Computed values

| Compound | Symmetry | Functional | Optical absorption per unit volume of a small spherical particle in water between 400 and 700 nm [μm²/μm³] | Optical absorption per unit volume of a small spherical particle in water between 700 and 1350 nm [μm²/μm³] |
|---|---|---|---|---|
| La3Rh2Si4 | C2/m, No. 12 | DFT-r2SCAN | 17 | 6.1 |
| ScHfZnGa | F-43m, No. 216 | DFT-r2SCAN | 14 | 3.8 |